When an O vacancy near the SiO2/GaN interface, polar faces of GaN (3.0 Å into the amorphous SiO2 from interface 1, the Ga face, (0001), of GaN against SiO2, total charge 0, reaction: Si-Si + H2O → Si-OH + H-Si) is calculated with HISS (remark: one path at one site in one model; may include a change elsewhere in the stack; not checked against measurements), the energy of the initial state relative to the neutral site alone and H2O in the gas is -0.70 eV, the energy of the transition state relative to the neutral site alone and H2O in the gas is 0.50 eV and the energy of the final state relative to the neutral site alone and H2O in the gas is -1.39 eV. We ran hybrid DFT (HSE06) on a regular Hf-O bond near the interface of orthorhombic HfO2(100) on amorphous SiO2 (0.6 Å into the orthorhombic HfO2 from interface 1, total charge 0, reaction: Hf-O + H2O → Hf-OH + H-O) (remark: one path at one site in one model; not checked against measurements) and found that its energy of the initial state relative to the neutral site alone and H2O in the gas is -0.48 eV and its energy of the final state relative to the neutral site alone and H2O in the gas is -0.33 eV. When a regular Al–O bond near the a-Al2O3/SnO(001) interface (0.4 Å into the amorphous Al2O3 from interface 1, total charge 0, reaction: Al-O + H2O → Al-OH + H-O) is calculated with HSE06+D3(BJ) (remark: one path at one site in one model; may include a change elsewhere in the stack; not checked against measurements), the energy of the initial state relative to the neutral site alone and H2O in the gas is 0.79 eV, the energy of the transition state relative to the neutral site alone and H2O in the gas is 1.06 eV and the energy of the final state relative to the neutral site alone and H2O in the gas is -0.38 eV. We ran HISS on an O vacancy near the interface of SiO2 on Si(001) (model 3) (0.1 Å into the amorphous SiO2 from interface 1, total charge 0, reaction: Si-Si + H2O → Si-OH + H-Si) (remark: one path at one site in one model; not checked against measurements) and found that its energy of the initial state relative to the neutral site alone and H2O in the gas is 0.28 eV, its energy of the transition state relative to the neutral site alone and H2O in the gas is 2.17 eV and its energy of the final state relative to the neutral site alone and H2O in the gas is -0.53 eV.